Computed values

At the r2SCAN+rVV10 level, beta-sodium ferrite shows a cohesive energy per atom of 4.75 eV atom⁻¹.
According to r²SCAN, Ba₄Cu₃Ge₂₀ (space group Pm-3n, no. 223) has a cohesive energy per atom of 3.93 eV atom⁻¹.
At the r²SCAN level, platinum diarsenide (space group Pa-3, no. 205) shows a cohesive energy per atom of 4.40 eV atom⁻¹.
At the r2SCAN+rVV10 level, Co₂Al₅ (space group P6₃/mmc, no. 194) shows a cohesive energy per atom of 4.50 eV atom⁻¹.
At the r²SCAN level, Aurivillius-phase strontium bismuth niobium oxide (space group Cmc2₁, no. 36) shows a cohesive energy per atom of 5.67 eV atom⁻¹.
According to r²SCAN, stannite-type copper cobalt tin sulphide has a cohesive energy per atom of 3.92 eV atom⁻¹.
At the r²SCAN level, SrHI3O9 (space group P21/c) shows a cohesive energy per atom of 3.30 eV atom⁻¹.
At the r2SCAN+rVV10 level, Nb₄AlC₃ MAX phase shows a cohesive energy per atom of 7.41 eV atom⁻¹.
According to r²SCAN, SrCrO4 (space group P21/c) has a cohesive energy per atom of 5.31 eV atom⁻¹.
At the r²SCAN level, sodium lutetium sulfide (space group R-3m, no. 166) shows a cohesive energy per atom of 4.92 eV atom⁻¹.
At the r2SCAN+rVV10 level, Fe2P-type Pd₂Ge shows a cohesive energy per atom of 4.86 eV atom⁻¹.
At the r²SCAN level, triiron phosphide (space group I-4, no. 82) shows a cohesive energy per atom of 4.61 eV atom⁻¹.
According to r2SCAN+rVV10, BaIrO3 (space group Pm-3m) has a cohesive energy per atom of 5.45 eV atom⁻¹.
At the r2SCAN+rVV10 level, Ba(IO₃)₂·H₂O (space group C2/c, no. 15) shows a cohesive energy per atom of 3.65 eV atom⁻¹.
According to r²SCAN, scheelite-type europium(II) tungstate has a cohesive energy per atom of 6.45 eV atom⁻¹.
According to r²SCAN, C15 Laves phase CeIr₂ has a cohesive energy per atom of 6.90 eV atom⁻¹.
According to r²SCAN, awaruite (FeNi₃) has a cohesive energy per atom of 4.77 eV atom⁻¹.
According to r²SCAN, delafossite AgInO2 (space group R-3m) has a cohesive energy per atom of 3.98 eV atom⁻¹.
At the r2SCAN+rVV10 level, BaY₂ZnO₅ (space group Pnma, no. 62) shows a cohesive energy per atom of 6.21 eV atom⁻¹.
At the r²SCAN level, lead chloride phosphate (space group P6₃/m, no. 176) shows a cohesive energy per atom of 4.88 eV atom⁻¹.
Measurements on SnS2 (P-3m1) find a cohesive energy of 3.49 eV per atom (heats of formation). At the diffusion Monte Carlo level, 2H-stannic sulfide (space group P-3m1, no. 164) (r2SCAN+rVV10 optimized structure) shows a cohesive energy per atom of 3.62 eV atom⁻¹.
According to r2SCAN+rVV10, pyrite-type osmium ditelluride has a cohesive energy per atom of 4.68 eV atom⁻¹.
According to RPA, tetrahydroxydiborane (space group P2₁/c, no. 14) (r2SCAN+rVV10 optimized structure) has a cohesive energy per atom of 4.45 eV atom⁻¹.
According to r2SCAN+rVV10, CoPt₃ (space group Pm-3m, no. 221) has a cohesive energy per atom of 5.97 eV atom⁻¹.
According to r2SCAN+rVV10, CsYHgSe₃ (space group Cmcm, no. 63) has a cohesive energy per atom of 3.79 eV atom⁻¹.
According to r²SCAN, Bi₂I₄O₁₃ (space group P2₁2₁2₁, no. 19) has a cohesive energy per atom of 3.06 eV atom⁻¹.
At the r²SCAN level, Li2B4O7 (space group I41cd) shows a cohesive energy per atom of 6.27 eV atom⁻¹.
According to r2SCAN+rVV10, beta-brass (CuZn) (space group Pm-3m, no. 221) has a cohesive energy per atom of 3.02 eV atom⁻¹.
According to r2SCAN+rVV10, ferroelectric tin hexathiohypodiphosphate has a cohesive energy per atom of 3.68 eV atom⁻¹.
According to r²SCAN, A15 Cr₃Ir has a cohesive energy per atom of 4.43 eV atom⁻¹.
At the r²SCAN level, Cs₂W₃O₉(TeO₃) (space group P6₃, no. 173) shows a cohesive energy per atom of 5.60 eV atom⁻¹.
According to r²SCAN, C15 ZrZn2 (space group Fd-3m) has a cohesive energy per atom of 3.24 eV atom⁻¹.